According to rev-vdW-DF2, a W-for-Al substitution in α2-trititanium aluminide (substituted fraction x = 1/6) (remark: doubtful: it includes the strain energy of another functional's geometry) has a substitutional energy of 2.0 eV.

At the GGA-PBEsol level, a Hf-for-Ti substitution (site 2 of 2) in gamma-trititanium pentoxide (substituted fraction x = 1/12) shows a substitutional energy of -0.4 eV.

According to BEEF-vdW, a Hg-for-Al substitution in ZnGa8Al2 in Cmmm (substituted fraction x = 1/6) (remark: doubtful: it includes the strain energy of another functional's geometry) has a substitutional energy of 0.5 eV.

According to PET-OMAD-S (machine-learned potential), a Bi-for-Hf substitution (next to 2 S, 1 Se and 3 Te) in Hf3S2SeTe3 in Cm (substituted fraction x = 1/9) (remark: doubtful: it includes the strain energy of another functional's geometry) has a substitutional energy of 3.1 eV.